DFT results

According to r2SCAN+rVV10, Ba3GeO (Pnma) has a magnetization M of 0.00 Bohr magnetons per atom. According to r²SCAN, the (110) surface of Ta2Os (I4/mmm) has a surface energy of 2.78 J m-2. According to r2SCAN+rVV10, CaHf8Sn7S24 (Pm) has a G of 23 GPa and a modulus of elasticity of 57 GPa. According to r²SCAN, the (110) surface of ZrIr (P21/m) has a surface energy of 1.86 J m-2. At the r2SCAN+U+rVV10 level, Pb$_{2}$NiF$_{6}$ (P-3m1) shows a formation enthalpy of -2.46 eV atom⁻¹. At the r²SCAN level, AcCuSe$_{2}$ (P2$_{1}$/c) shows a ρ$_{calc}$ of 7.40 g cm⁻³, an E$_{compound}$ − E$_{competing}$ phases of 14 meV/atom and a cohesive energy per atom of 4.66 eV atom⁻¹. At the PBEsol level, HfTaMoPb (C2/m) shows a formation enthalpy of -0.07 eV atom⁻¹. At the r²SCAN level, Ti$_{4}$Al$_{2}$Bi (Fmmm) shows an elongation of the equilibrium crystal shape of 1.03, a flatness of the equilibrium crystal habit of 1.25, a percentage area of the main crystallographic form in the equilibrium habit of 29 %, a Wulff-averaged surface energy of 1.29 J m-2, an E$_{form}$ (5 nm NP) of -0.013 eV atom⁻¹ and a Wadell sphericity of the Wulff polyhedron of 0.94. At the r²SCAN level, TlCu$_{6}$Pd$_{25}$S$_{14}$ (Cm) shows a V/N of 15.6 Å3/atom. According to r²SCAN, the Be$_{3}$Nb$_{2}$N$_{4}$(0001) surface (P6$_{3}$/mmc) has a surface energy of 1.47 J m-2. According to r²SCAN, Ca$_{2}$Mg$_{6}$ZnN$_{6}$ (P6$_{3}$/mmc) has a G of 62 GPa and a modulus of elasticity of 157 GPa. At the r²SCAN level, CoIr2Al3 (P4/mmm) shows a V/N of 12.8 Å3/atom. At the r²SCAN level, the BaSr(O$_{2}$)$_{2}$(100) surface (C2/m) shows a semilocal ionization energy of 4.79 eV and an EA (semi-local DFT) of 1.85 eV. At the r²SCAN level, K$_{4}$IrO$_{5}$ (I4) shows a bulk modulus of 30 GPa. At the r²SCAN level, MgWN2 (P-6m2) shows a G of 204 GPa and a modulus of elasticity of 491 GPa. According to HSE06, Mg2PtSn2O8 (C2/m) has a V/N of 12.1 Å3/atom. According to r2SCAN+U+rVV10, CaMo2F14 (R-3) has a bulk modulus of 20 GPa. According to r²SCAN, the MgPtGe(20-21) surface (P-62m) has a surface energy of 1.09 J m-2. According to r2SCAN+rVV10, Hg2Mo3I8 (P-1) has a bulk modulus of 15 GPa. At the HSE06 level, Cu$_{2}$InAlO$_{4}$ (P2/c) shows a theoretical minimum vertical gap between the valence and conduction bands of 2.42 eV and a theoretical fundamental gap including spin–orbit effects of 2.36 eV. According to r2SCAN+U ΔSCF, scaled to measurement, rhombohedral Ca$_{3}$SiO$_{5}$ (R3m) has an estimated position of the lowest-energy 4f–5d absorption of trivalent cerium of 3.00 eV. At the r²SCAN level, YFe$_{5}$Ge (P4/nmm) shows a Wulff-averaged surface energy of 1.29 J m-2, a percentage area of the main crystallographic form in the equilibrium habit of 50 %, a flatness of the equilibrium crystal habit of 2.12, an elongation of the equilibrium crystal shape of 1, a Wadell sphericity of the Wulff polyhedron of 0.83 and an E$_{form}$ (5 nm NP) of -0.030 eV atom⁻¹. At the HSE06 level, Rb2BeSiTe2Se2 (C2/c) shows a theoretical E$_{gap}$ of 2.63 eV. At the r²SCAN level, the Ag$_{4}$GaTa$_{3}$O$_{12}$(12-32) surface (R-3) shows a surface energy of 0.99 J m-2. At the r²SCAN level, chalcopyrite ZnSiAs2 (I-42d) shows a magnetization M of 0.00 Bohr magnetons per atom. According to r²SCAN, CaPbAlNbO6 (R3) has a magnetization M of 0.00 Bohr magnetons per atom. According to r2SCAN+rVV10, KW$_{3}$Si$_{6}$ (P4/nmm) (nonmagnetic calculation) has a formation enthalpy of -0.05 eV atom⁻¹. At the r²SCAN level, the Li$_{2}$PbO$_{2}$(010) surface (P-1) shows a surface energy of 0.27 J m-2. According to r²SCAN, the Zr$_{3}$P(130) surface (P4$_{2}$/n) has a vacuum work function of 3.44 eV. According to r2SCAN+U, CdMn$_{12}$Al$_{7}$Si$_{11}$O$_{44}$(AsO$_{4}$) (P1) has a formation enthalpy of -2.76 eV atom⁻¹. According to r²SCAN, PtGe$_{4}$ (Ccce) has a magnetization M of 0.00 Bohr magnetons per atom. According to r²SCAN, the Sc$_{3}$CoSb$_{2}$(201) surface (Pnma) has a vacuum work function of 3.77 eV.